Calculated properties

Compound	System	Method	Remark	Migration energy barrier transverse to [001] [eV]	Q_⊥ (E_f + E_m) for diffusion perpendicular to [001], stoichiometric crystal at 300 °C [eV]	Migration energy barrier E_m across [001] with respect to the path's lowest metastable configuration [eV]
single Nb adatom on the mixed Nb/Si-terminated C40-NbSi2(11-20) surface	unreconstructed surface, lowest-energy termination	RPBE	the same calculation in r2SCAN missed its lab check on pure metals' adatoms; a lower path may exist; this ideal face wouldn't be stable in equilibrium	2.21	3.45	1.51